crystal  case  functional  remark  As-Si distance at the transition state (a bond that the reaction forms) [Å]  H-Si distance at the transition state (a bond that the reaction forms) [Å]  As-H distance at the transition state (a bond that the reaction breaks) [Å]  lower bound on the transition state's imaginary frequency [cm-1]
adsorbate-free Si(001)-2×1 with SB steps in the rebonded configuration  reaction AsH2C(CH3)3(g) → AsHC(CH3)3* + H* (dissociative adsorption) at two neighbouring rebonded atoms at a step's foot (bare Si and bare Si), in-plane supercell area 4.73 nm²  r2SCAN+rVV10  the steps were kept buckled, though a level form with spins is lower in some methods  2.37  2.05  1.67  438